Computed values

At the r2SCAN+U level, ZnNiFe4O8 (R3m) (T/K = 300) shows a κph ∥ a of 21 W/mK, a lattice thermal conductivity κl in the b direction of 21 W/mK and a lattice part of the thermal conductivity along c of 21 W/mK.